Calculations on an isolated neutral S–Rh atom pair (lowest electronic state obtained, classical binary collision, repulsive part of the potential only, energy in the centre-of-mass frame) with scalar-relativistic ωB97M-V (remark: not checked against measurements) yield a transport cross section at 100 eV of 3.61 Å², a transport cross section at 300 eV of 2.32 Å², a transport cross section at 1000 eV of 1.21 Å² and a transport cross section at 3000 eV of 0.588 Å². Calculations on an isolated neutral Pd–Cs atom pair (lowest electronic state obtained, classical binary collision, repulsive part of the potential only, energy in the centre-of-mass frame) with scalar-relativistic PBE0 (remark: not checked against measurements) yield a transport cross section at 100 eV of 5.31 Å², a transport cross section at 300 eV of 3.54 Å², a transport cross section at 1000 eV of 2.03 Å² and a transport cross section at 3000 eV of 1.10 Å². With scalar-relativistic LDA, we obtain for an isolated pair of neutral Ar and Re atoms (lowest electronic state found, classical scattering by the repulsive part of the potential, by centre-of-mass energy) (remark: not checked against measurements) a transport cross section at 100 eV of 4.17 Å², a transport cross section at 300 eV of 2.60 Å², a transport cross section at 1000 eV of 1.41 Å² and a transport cross section at 3000 eV of 0.731 Å². Calculations on an isolated pair of neutral Hg atoms (lowest electronic state found, classical scattering by the repulsive part of the potential, by centre-of-mass energy) with scalar-relativistic CCSD(T) (remark: not checked against measurements) yield a transport cross section at 100 eV of 6.32 Å² and a transport cross section at 300 eV of 4.16 Å². Calculations on an isolated pair of neutral K and Ca atoms (lowest electronic state found, classical scattering by the repulsive part of the potential, by centre-of-mass energy) with scalar-relativistic Hartree-Fock (remark: not checked against measurements) yield a transport cross section at 100 eV of 3.94 Å², a transport cross section at 300 eV of 2.09 Å², a transport cross section at 1000 eV of 0.959 Å² and a transport cross section at 3000 eV of 0.418 Å². Calculations on an isolated pair of neutral Xe and Cs atoms (lowest electronic state found, classical scattering by the repulsive part of the potential, by centre-of-mass energy) with scalar-relativistic r²SCAN (remark: not checked against measurements) yield a transport cross section at 100 eV of 7.14 Å², a transport cross section at 300 eV of 4.20 Å², a transport cross section at 1000 eV of 2.22 Å² and a transport cross section at 3000 eV of 1.16 Å². Calculations on an isolated neutral Cd–Cs atom pair (lowest electronic state obtained, classical binary collision, repulsive part of the potential only, energy in the centre-of-mass frame) with scalar-relativistic CCSD(T) (remark: not checked against measurements) yield a transport cross section at 100 eV of 5.74 Å², a transport cross section at 300 eV of 3.67 Å², a transport cross section at 1000 eV of 2.10 Å² and a transport cross section at 3000 eV of 1.12 Å². Calculations on an isolated neutral Ni–Te atom pair (lowest electronic state obtained, classical binary collision, repulsive part of the potential only, energy in the centre-of-mass frame) with scalar-relativistic LDA (remark: not checked against measurements) yield a transport cross section at 100 eV of 4.25 Å², a transport cross section at 300 eV of 2.77 Å², a transport cross section at 1000 eV of 1.52 Å² and a transport cross section at 3000 eV of 0.808 Å². With scalar-relativistic PBE0, we obtain for an isolated neutral B–Cs atom pair (lowest electronic state obtained, classical binary collision, repulsive part of the potential only, energy in the centre-of-mass frame) (remark: not checked against measurements) a transport cross section at 100 eV of 3.10 Å² and a transport cross section at 300 eV of 1.65 Å². With scalar-relativistic PBE0, we obtain for an isolated neutral B–Ba atom pair (lowest electronic state obtained, classical binary collision, repulsive part of the potential only, energy in the centre-of-mass frame) (remark: not checked against measurements) a transport cross section at 100 eV of 3.01 Å², a transport cross section at 300 eV of 1.62 Å², a transport cross section at 1000 eV of 0.736 Å² and a transport cross section at 3000 eV of 0.309 Å². Calculations on an isolated neutral P–Cs atom pair (lowest electronic state obtained, classical binary collision, repulsive part of the potential only, energy in the centre-of-mass frame) with scalar-relativistic MP2 (remark: not checked against measurements) yield a transport cross section at 100 eV of 4.75 Å², a transport cross section at 300 eV of 2.76 Å² and a transport cross section at 1000 eV of 1.35 Å². Calculations on an isolated neutral Cl–La atom pair (lowest electronic state obtained, classical binary collision, repulsive part of the potential only, energy in the centre-of-mass frame) with scalar-relativistic r²SCAN (remark: not checked against measurements) yield a transport cross section at 100 eV of 4.72 Å², a transport cross section at 300 eV of 2.83 Å², a transport cross section at 1000 eV of 1.39 Å² and a transport cross section at 3000 eV of 0.679 Å². With scalar-relativistic CCSD(T), we obtain for an isolated neutral In–Lu atom pair (lowest electronic state obtained, classical binary collision, repulsive part of the potential only, energy in the centre-of-mass frame) (remark: not checked against measurements) a transport cross section at 100 eV of 5.44 Å². With scalar-relativistic ωB97M-V, we obtain for an isolated neutral Ge–Sb atom pair (lowest electronic state obtained, classical binary collision, repulsive part of the potential only, energy in the centre-of-mass frame) (remark: not checked against measurements) a transport cross section at 100 eV of 4.61 Å², a transport cross section at 300 eV of 2.95 Å², a transport cross section at 1000 eV of 1.66 Å² and a transport cross section at 3000 eV of 0.867 Å². Calculations on an isolated neutral Ag–Cs atom pair (lowest electronic state obtained, classical binary collision, repulsive part of the potential only, energy in the centre-of-mass frame) with scalar-relativistic LDA (remark: not checked against measurements) yield a transport cross section at 100 eV of 5.41 Å², a transport cross section at 300 eV of 3.56 Å², a transport cross section at 1000 eV of 2.04 Å² and a transport cross section at 3000 eV of 1.10 Å². With scalar-relativistic ωB97M-V, we obtain for an isolated neutral Si–Pd atom pair (lowest electronic state obtained, classical binary collision, repulsive part of the potential only, energy in the centre-of-mass frame) (remark: not checked against measurements) a transport cross section at 100 eV of 3.61 Å², a transport cross section at 300 eV of 2.27 Å², a transport cross section at 1000 eV of 1.15 Å² and a transport cross section at 3000 eV of 0.553 Å².